Simulation summary

We ran r2SCAN on a Rh dopant on a Zr site in m-O2Zr (spin state with total moment 0 μB for defect charge -1 and 1 μB for defect charge -2) (remark: one charge is never the lowest (negative U)) and found that its mass-weighted displacement ΔQ between the charge states (-1/-2) is 3.00 amu^½ Å and its largest displacement of an atom between the charge states (-1/-2) is 0.41 Å.